{"compound": "BeSnN2", "space_group": "Pna21", "method": "r2SCAN meta-GGA", "remark": "signs depend on the cell's orientation", "piezo coefficient d15 [pC/N]": 3.1, "piezo coefficient d24 [pC/N]": 1.9, "piezo coefficient d31 [pC/N]": 1.3, "piezo coefficient d32 [pC/N]": 2.1, "piezo coefficient d33 [pC/N]": -3.6}
{"compound": "Bi3CoO7", "space_group": "Ama2", "method": "r²SCAN+U", "remark": "signs depend on the cell's orientation", "piezo coefficient d15 [pC/N]": 13.4, "piezo coefficient d24 [pC/N]": 7.7, "piezo coefficient d31 [pC/N]": 0.0, "piezo coefficient d32 [pC/N]": 2.6, "piezo coefficient d33 [pC/N]": 0.6}